Task: estimate the r2SCAN on HSE06 geometries result for the In_Hf-V_O complex in m-hafnia (charge 0, spin 1/2, on the O site with 3 Hf at a mean 2.08 Å, about C1 symmetry, nucleus: O with 4 Hf at 2.13 to 2.32 Å, 4.11 Å from the atom with the most spin) (remark: this charge is never the stable one).
Answer: quadrupole coupling eQVzz/h of ¹⁷O -0.99 MHz and net spin on the atom (in its Voronoi cell) 0.057 electrons

Task: estimate the r2SCAN on HSE06 geometries result for the Ga_Si-N_O complex in α-quartz silica (charge +1, spin 1/2, about C1 symmetry, nucleus: O with 2 Si at 1.59 to 1.63 Å, 2.72 Å from the atom with the most spin).
Answer: quadrupole coupling eQVzz/h of ¹⁷O -5.07 MHz and net spin on the atom (in its Voronoi cell) 0.025 electrons

Task: estimate the r2SCAN on HSE06 geometries result for the Al_Zr defect in ordered Hf0.5Zr0.5O2 (space group #7) (polar orthorhombic phase, Hf and Zr in alternate (001) planes, charge +1, spin 1, about C1 symmetry, nucleus: O with 2 Zr at 2.00 to 2.25 Å and 1 Hf at 2.13 Å, 2.69 Å from the atom with the most spin) (remark: a lower, rearranged state exists).
Answer: quadrupole coupling eQVzz/h of ¹⁷O 1.50 MHz and net spin on the atom (in its Voronoi cell) 0.058 electrons

Task: estimate the r2SCAN on HSE06 geometries result for the C_Al-V_Al complex in alpha-aluminum oxide (charge 0, spin 1, about C1 symmetry, nucleus: O with 3 Al at 1.87 to 1.99 Å, with the most spin) (remark: the ground state is unsure).
Answer: quadrupole coupling eQVzz/h of ¹⁷O -10.7 MHz and net spin on the atom (in its Voronoi cell) 0.686 electrons

Task: estimate the r2SCAN on HSE06 geometries result for the F_O-F_i complex in InGaZnO4 (IGZO) (space group #10) (Ga and Zn ordered in rows, charge +2, spin 1, on the O site with 2 Ga and 2 Zn at a mean 1.99 Å, about C1 symmetry, nucleus: O with 1 Ga at 1.90 Å and 2 Zn at 2.00 Å, 6.61 Å from the atom with the most spin) (remark: the defect's images may have set the spin's place).
Answer: quadrupole coupling eQVzz/h of ¹⁷O -5.61 MHz and net spin on the atom (in its Voronoi cell) 0.406 electrons

Q: What does r2SCAN on HSE06 geometries give for the N_O defect in monoclinic zirconium dioxide (space group #14) (charge +2, spin 1/2, on the O site with 3 Zr at a mean 2.09 Å, about C1 symmetry, nucleus: O with 3 Zr at 2.07 to 2.18 Å, 2.63 Å from the atom with the most spin) (remark: the sign means little, as η is near 1)?
A: The quadrupole coupling eQVzz/h of ¹⁷O is 0.47 MHz.

Q: What does r2SCAN on HSE06 geometries give for the Fe_Ga defect in monoclinic gallium(III) oxide (charge +1, spin 2, on the Ga site with 6 O at a mean 2.00 Å, about C1 symmetry, nucleus: O with 2 Ga at 1.84 to 1.94 Å and 1 Fe at 1.96 Å, 1.96 Å from the atom with the most spin) (remark: the ground state is unsure)?
A: The quadrupole coupling eQVzz/h of ¹⁷O is 4.15 MHz and the net spin on the atom (in its Voronoi cell) is 0.205 electrons.

Q: What does r2SCAN on HSE06 geometries give for Cu on Zn's site next to N on O's site in wurtzite ZnO (space group P63mc) (charge 0, spin 1, about C1 symmetry, nucleus: O with 4 Zn at 1.96 to 1.99 Å, 3.72 Å from the atom with the most spin)?
A: The quadrupole coupling eQVzz/h of ¹⁷O is -0.40 MHz and the net spin on the atom (in its Voronoi cell) is 0.022 electrons.

Q: What does DFT-HSE06 give for the V_O defect in rutile titanium dioxide (charge +1, spin 1/2, about Cs symmetry, nucleus: O with 3 Ti at 1.87 to 1.99 Å, 1.99 Å from the atom with the most spin) (remark: the defect's images may have set the spin's place; its structure isn't quite that of the measured centre; the sign means little, as η is near 1)?
A: The quadrupole coupling eQVzz/h of ¹⁷O is 1.19 MHz and the field-gradient asymmetry η is 1.

Q: What does PBEsol on HSE06 geometries give for a vacancy of Ge next to interstitial H in rutile GeO2 (space group P42/mnm) (charge -2, spin 1/2, about Cs symmetry, nucleus: O with 2 Ge at 1.78 Å, 2.79 Å from the atom with the most spin, mean of 2 alike) (remark: the sign means little, as η is near 1)?
A: The quadrupole coupling eQVzz/h of ¹⁷O is -5.99 MHz.

Task: estimate the r2SCAN on HSE06 geometries result for the F_O defect in cubic yttria (space group #206) (charge 0, spin 1/2, about C1 symmetry, nucleus: O with 4 Y at 2.22 to 2.29 Å, 2.22 Å from the atom with the most spin) (remark: this charge is never the stable one).
Answer: quadrupole coupling eQVzz/h of ¹⁷O -1.05 MHz and net spin on the atom (in its Voronoi cell) 0.056 electrons

Q: What does DFT-HSE06 give for O on C's site next to O on C's site in 4H-SiC (space group P63mc) (4H polytype, charge +1, spin 1/2, on the hexagonal site of C and the hexagonal site of C, about C1 symmetry, nucleus: O with 2 Si at 1.68 to 1.71 Å, part of the defect, 2.32 Å from the atom with the most spin) (remark: this charge is never the stable one; the sign means little, as η is near 1)?
A: The quadrupole coupling eQVzz/h of ¹⁷O is 4.78 MHz and the field-gradient asymmetry η is 0.93.